Calculated properties

We ran r2SCAN+rVV10 on SrRhGe (P4/nmm) and found that its average Bader volume of Sr is 24.9 Å³, its average Bader volume of Rh is 19.2 Å³ and its average Bader volume of Ge is 29.6 Å³.

When Nb2Co3Ru3 (Pmmm, No. 47) is calculated with r2SCAN, the nearest-neighbour Co–Ru distance is 2.63 angstrom, the nearest-neighbour Nb–Co distance is 2.65 angstrom and the nearest-neighbour Nb–Ru distance is 2.65 angstrom.

When Ba2Au4GeSb3 (P-4m2) is calculated with r2SCAN+rVV10, the absorption cross section per particle volume (C_abs/V) for a small sphere immersed in water, 400 to 700 nm is 17 μm²/μm³ and the absorption cross section per particle volume (C_abs/V) for a small sphere immersed in water, 700 to 1350 nm is 8.4 μm²/μm³.

When Sm3GaO6 (Cmc21, No. 36) is calculated with r2SCAN, the electric field gradient Vzz at Ga is -4.22 ×10²¹ V/m², the Ga quadrupolar asymmetry parameter ηQ is 0.32, the Ga quadrupolar coupling magnitude is 17.5 MHz and the highest-frequency Ga NQR line is 8.88 MHz.

We ran r2SCAN on La2Sc2O (P4/mmm, No. 123) and found that its intraband plasma frequency is 3.57 eV, its √⟨v_F²⟩ is 4.23 ×10⁵ m/s, its ρ0λ product is 17.1 ×10⁻¹⁶ Ω m², its plasma frequency along the direction where it is lowest is 3.35 eV, its ωp,max is 3.96 eV and its electrical resistivity times electron mean free path (ρ·λ) for transport along the best axis is 15.3 ×10⁻¹⁶ Ω m².

When MgTa2Co2 (P4/mbm, No. 127) is calculated with r2SCAN, the electric field gradient Vzz at Mg is 1.24 ×10²¹ V/m², the Mg quadrupolar asymmetry parameter ηQ is 0.00, the Mg quadrupolar coupling magnitude is 5.95 MHz, the highest-frequency Mg NQR line is 1.79 MHz, the electric field gradient Vzz at Ta is 21.6 ×10²¹ V/m² and the Ta quadrupolar asymmetry parameter ηQ is 0.18.

We ran r2SCAN on BaMg3Ag2 (P6/mmm, No. 191) and found that its colour parameter L* is 89, its a* is -1, its b* is 3 and its CIELAB chroma C* is 3.

When NiPtCuSn (Pmmm, No. 47) is calculated with r2SCAN, the DOS(EF) is 0.37 per eV per atom.

When Y2Pt9Al16 (Immm, No. 71) is calculated with r2SCAN, the intraband plasma frequency is 3.98 eV, the √⟨v_F²⟩ is 6.47 ×10⁵ m/s, the ρ0λ product is 21.6 ×10⁻¹⁶ Ω m², the plasma frequency along the direction where it is lowest is 2.13 eV, the ωp,max is 5.78 eV and the electrical resistivity times electron mean free path (ρ·λ) for transport along the best axis is 10.9 ×10⁻¹⁶ Ω m².

When AcMgON (Pca21, No. 29) is calculated with r2SCAN, the electric field gradient Vzz at O is -1.46 ×10²¹ V/m², the O quadrupolar asymmetry parameter ηQ is 0.41, the O quadrupolar coupling magnitude is 0.905 MHz, the highest-frequency O NQR line is 0.263 MHz, the electric field gradient Vzz at N is 0.63 ×10²¹ V/m² and the N quadrupolar asymmetry parameter ηQ is 0.96.

When Gd3Y13O24 (P1, No. 1) is calculated with r2SCAN, the stiffness coefficient c45 is 9.3 GPa, the stiffness coefficient c46 is 0.0 GPa and the stiffness coefficient c56 is 0.0 GPa.

When Hf2MnPt (P4/mmm, No. 123) is calculated with r2SCAN, the absorption cross section per particle volume (C_abs/V) for a small sphere immersed in water, 400 to 700 nm is 22 μm²/μm³ and the absorption cross section per particle volume (C_abs/V) for a small sphere immersed in water, 700 to 1350 nm is 5.8 μm²/μm³.

We ran r2SCAN+rVV10 on CoPtSe4 (C2/m, No. 12) and found that its stiffness coefficient c44 is 39.7 GPa, its stiffness coefficient c55 is 37.0 GPa, its stiffness coefficient c66 is 41.1 GPa, its stiffness coefficient c15 is -13.1 GPa, its stiffness coefficient c25 is -20.0 GPa and its stiffness coefficient c35 is -35.5 GPa.

We ran r2SCAN on Mg2VPt9 (P4/mmm, No. 123) and found that its number of 3d electrons per vanadium atom in filled states is 3.8, its barycentre of the filled part of the V 3d band referenced to the Fermi energy is -2.49 eV, its number of 5d electrons per platinum atom in filled states is 9.0 and its barycentre of the filled part of the Pt 5d band referenced to the Fermi energy is -3.54 eV.

When YCoSi2 (Cmcm) is calculated with r2SCAN, the imaginary part of the interband dielectric function at 3 eV is 12 and the imaginary part of the interband dielectric function at 5 eV is 9.7.

We ran r2SCAN on La8RuGa2 (C2/m) and found that its DOS(EF) is 0.75 per eV per atom.